TiFeRuSi [F-43m] | DFT-r2SCAN | formation enthalpy -0.71 eV atom⁻¹
BaNiIr2 [R-3m] | DFT-r2SCAN | formation enthalpy -0.17 eV atom⁻¹
AgAl [Pmmn] | DFT-r2SCAN | formation enthalpy -0.04 eV atom⁻¹
Rb₂Se₂ [P6̄2m, #189] | r2SCAN+rVV10 | formation enthalpy -1.10 eV atom⁻¹
Pb6MoO6(BO3)2 [Cmcm] | r2SCAN+rVV10 | formation enthalpy -1.84 eV atom⁻¹
Ba₂TiO₃F [P4/nmm, #129] | r2SCAN+U | formation enthalpy -3.34 eV atom⁻¹
Tl2SeBr4Cl2 [I4/mmm] | r2SCAN+rVV10 | formation enthalpy -0.66 eV atom⁻¹
Fr₂LiYbI₆ [Fm3̄m, #225] | r2SCAN+rVV10 | formation enthalpy -1.57 eV atom⁻¹
AcPtAl₂Ge [I4mm, #107] | DFT-r2SCAN | formation enthalpy -0.99 eV atom⁻¹
Zr₂FeNiSb₂ [R3m, #160] | DFT-r2SCAN | formation enthalpy -0.68 eV atom⁻¹
Be₄H₇Cl [Pmn2₁, #31] | DFT-r2SCAN | formation enthalpy -0.26 eV atom⁻¹
Sc₂RhPd₅ [Pbam, #55] | DFT-r2SCAN | formation enthalpy -0.79 eV atom⁻¹